DFT results

formula & system & method & remark & equilibrium charge state for any Fermi level position in the Si gap [e] \\
\hline
an O vacancy near the interface of SiO2 on Si(111) & 5.6 Å into the amorphous SiO2 from interface 2, at a site bonded to 2 Si & HISS & one site in one model; shallow levels aren't counted & 0.00 \\